DFT results

Crystal, Space group, Theory, Result
MnHC2O3, P21/c, r2SCAN, elastic stiffness constant C11 76.4 GPa; elastic stiffness constant C12 30.6 GPa; elastic stiffness constant C13 33.0 GPa; elastic stiffness constant C22 115 GPa; elastic stiffness constant C23 42.1 GPa; elastic stiffness constant C33 109 GPa
orthorhombic TlFeI3, Pnma, r²SCAN+U+rVV10, elastic stiffness constant C44 13.9 GPa; elastic stiffness constant C55 12.1 GPa; elastic stiffness constant C66 18.5 GPa
K2NiF4-type Cs2CdCl4, I4/mmm, r²SCAN+rVV10, elastic stiffness constant C11 44.8 GPa; elastic stiffness constant C12 10.9 GPa; elastic stiffness constant C13 14.1 GPa; elastic stiffness constant C33 44.7 GPa; elastic stiffness constant C44 3.1 GPa; elastic stiffness constant C66 11.0 GPa
orthorhombic Zr3NiPt2ZnAl2, Amm2, r2SCAN, elastic stiffness constant C11 170 GPa; elastic stiffness constant C12 150 GPa; elastic stiffness constant C13 150 GPa; elastic stiffness constant C22 231 GPa; elastic stiffness constant C23 97.2 GPa; elastic stiffness constant C33 232 GPa
orthorhombic Ca8Zn2Al, Immm, r2SCAN, elastic stiffness constant C55 20.2 GPa; elastic stiffness constant C66 21.7 GPa
monoclinic Ba2Mg2Bi3, C2/m, r²SCAN+rVV10, elastic stiffness constant C44 27.7 GPa; elastic stiffness constant C55 24.8 GPa; elastic stiffness constant C66 18.1 GPa; elastic stiffness constant C15 -6.7 GPa; elastic stiffness constant C25 3.4 GPa; elastic stiffness constant C35 -1.2 GPa
ScV4Si3, Amm2, r2SCAN, elastic stiffness constant C11 309 GPa; elastic stiffness constant C12 25.9 GPa; elastic stiffness constant C13 28.5 GPa; elastic stiffness constant C22 311 GPa; elastic stiffness constant C23 81.2 GPa; elastic stiffness constant C33 314 GPa
rhombohedral Ca2Ir3Ga, R-3m, r2SCAN, elastic stiffness constant C11 241 GPa; elastic stiffness constant C12 130 GPa; elastic stiffness constant C13 91.1 GPa; elastic stiffness constant C33 238 GPa; elastic stiffness constant C44 48.1 GPa; elastic stiffness constant C14 7.6 GPa
tetragonal Na5Nd4Si4O16F, I-4, r2SCAN, elastic stiffness constant C11 149 GPa; elastic stiffness constant C12 83.1 GPa; elastic stiffness constant C13 71.0 GPa; elastic stiffness constant C33 165 GPa; elastic stiffness constant C44 50.1 GPa; elastic stiffness constant C66 36.8 GPa
MnRhS4, P21/c, r2SCAN, elastic stiffness constant C44 101 GPa; elastic stiffness constant C55 104 GPa; elastic stiffness constant C66 104 GPa; elastic stiffness constant C15 -2.8 GPa; elastic stiffness constant C25 -2.8 GPa; elastic stiffness constant C35 10.5 GPa
monoclinic BiZnO2F, P2_1/m, r²SCAN+rVV10, elastic stiffness constant C44 81.7 GPa; elastic stiffness constant C55 18.2 GPa; elastic stiffness constant C66 25.5 GPa; elastic stiffness constant C15 -7.0 GPa; elastic stiffness constant C25 -6.4 GPa; elastic stiffness constant C35 -9.3 GPa
tetragonal Ta4VGe3, I4/mcm, r2SCAN, elastic stiffness constant C11 376 GPa; elastic stiffness constant C12 141 GPa; elastic stiffness constant C13 105 GPa; elastic stiffness constant C33 368 GPa; elastic stiffness constant C44 90.5 GPa; elastic stiffness constant C66 124 GPa
monoclinic Gd2Zr2O7, C2/m, r2SCAN, elastic stiffness constant C46 19.8 GPa
CeMgPa2O8, I-4m2, r2SCAN, elastic stiffness constant C11 378 GPa; elastic stiffness constant C12 100 GPa; elastic stiffness constant C13 99.9 GPa; elastic stiffness constant C33 408 GPa; elastic stiffness constant C44 36.0 GPa; elastic stiffness constant C66 31.8 GPa
rhombohedral InHf4Te8, R-3m, r²SCAN+rVV10, elastic stiffness constant C11 78.4 GPa; elastic stiffness constant C12 14.2 GPa; elastic stiffness constant C13 6.1 GPa; elastic stiffness constant C33 20.9 GPa; elastic stiffness constant C44 14.9 GPa; elastic stiffness constant C14 -6.2 GPa
NbPdGe, Pnma, r2SCAN, elastic stiffness constant C44 77.0 GPa; elastic stiffness constant C55 70.6 GPa; elastic stiffness constant C66 105 GPa